We ran LDA on the C_N defect (site 1 of 3) in yttrium scandium nitride (YSc4N5) in R-3m (1 in 15) (remark: doubtful: it includes the strain energy of another functional's geometry) and found that its substitution energy is 4.90 eV.
We ran LDA on the Br_S defect in ordered BeS0.5Se0.5 in I-42d (1 in 8) (remark: doubtful: it includes the strain energy of another functional's geometry) and found that its substitution energy is 2.47 eV.
When Pt substituting for In in AgInSe2 in R-3m (1 in 7) is calculated with PET-OMat-S (machine-learned potential), the substitution energy is 0.55 eV.
We ran LDA on S substituting for Se (site 4 of 4) in PbSnSe2 in P2/m (1 in 16) and found that its substitution energy is -0.17 eV.
We ran r2SCAN+rVV10+SOC on the Sc_Ta defect in intermetallic Ta3W2Mo3 in R-3m (1 in 12) and found that its substitution energy is 1.46 eV.
When the Ga_Ti defect in ordered PbZr0.5Ti0.5O3 in R3m (1 in 4) is calculated with r2SCAN, the substitution energy is 6.02 eV.
When the Pt_Co defect in intermetallic FeCoAl2 in P4/mmm (1 in 8) is calculated with MACE-MPA-0 (machine-learned potential), the substitution energy is -0.79 eV.
We ran SevenNet-0 (machine-learned potential) on the Cu_Sn defect in distrontium stannate (Sr2SnO4) in Cmce (1 in 4) and found that its substitution energy is 4.78 eV.